Within PET-OMAD-S (machine-learned potential), tetragonal CaMgAsH [P4/nmm] is found to have a formation energy of -0.79 eV per atom.

Within DFT-PBEsol, Ni3Si [Fm-3m] (remark: without LO-TO splitting) is found to have a highest zone-center phonon of 308 cm⁻¹.